DFT results

According to DFT (r2SCAN), AcI (Fm-3m) has a net magnetic moment μ of 0.00 Bohr magnetons per atom.
According to r2SCAN+rVV10, Y2PI2 (R-3m) has a net magnetic moment μ of 0.00 Bohr magnetons per atom.